(2×1)-reconstructed Si(100) surface with each dimer atom capped by a single F, etch step (*Si)2SnF2 → the surface without it + SnF2(g) (SnF2 leaving; once the site has reacted with 1 F2; Sn in place of the reacting Si atom), 1.18 nm² supercell by RPBE//r2SCAN+rVV10 (remark: r2SCAN+rVV10 missed its lab check on barriers; a higher saddle may lie on the way; the saddle covers only a later part of the step; the saddle may be that of another motion) → activation energy 0.51 eV, overall barrier height (greatest energy of any state above any preceding one, desorption steps included) 0.62 eV
Ge(111):H (1 H per top Ge), etch step (*Ge)2GeF2 → the surface without it + GeF2(g) (GeF2 leaving; once the site has reacted with 1 HF), 1.25 nm² supercell by RPBE//r2SCAN+rVV10 (remark: r2SCAN+rVV10 missed its lab check on barriers; the saddle covers only part of the step; the saddle may be that of another motion) → activation energy 0.77 eV, overall barrier height (greatest energy of any state above any preceding one, desorption steps included) 0.77 eV